DFT results

* OH-terminated amorphous SiO2 (4.1 OH nm⁻²), C atom (in C4H12N, which has no bond to the surface; bonded to N and 3 C) of reacted tBuNH2 (turned into C4H12N (with H from the slab, with no bond to the surface)), adsorbed at a surface density of 0.69 × 10¹⁴ per cm²: PBEsol ΔSCF on r2SCAN+rVV10 geometries (remark: not checked against measurements; one small patch, and a learned potential made the glass; the surface is metastable, as it has a lower form; other products may be lower) core-level C 1s binding-energy shift (relative to C bonded to N and 3 C in gaseous tBuNH2) 0.91 eV
* O-precovered Ru(0001) (0.25 ML, hcp sites, 2×2), C atom (in C6H18N3Sn; bonded to 3 H and N; C-N 1.47 Å; one of 5 alike) of reacted Sn(NMe2)4 (split into C6H18N3Sn (on Ru) and C2H6N (on Ru)), adsorbed at a surface density of 0.99 × 10¹⁴ per cm²: RPBE ΔSCF on r2SCAN+rVV10 geometries (remark: not checked against measurements; other products may be lower) C 1s core-level shift (CLS) from C bonded to 3 H and one N in the isolated Sn(NMe2)4 molecule, aligned to the vacuum level by adding the adsorbate-free slab's work function -0.95 eV